First-principles data

Ti(CH3)2Cl2 adspecies on the Al termination of Al3Ti(110) by rev-vdW-DF2 => shortest titanium-titanium bond from adsorbate to surface 2.71 Å, d_min(Ti–Al), adsorbate Ti to surface Al 2.75 Å, d_min(C–Al), adsorbate C to surface Al 2.14 Å, d_min(Cl–Al), adsorbate Cl to surface Al 2.38 Å, r(Ti–C) within the adsorbate 2.35 Å, r(Ti–Cl) within the adsorbate 2.45 Å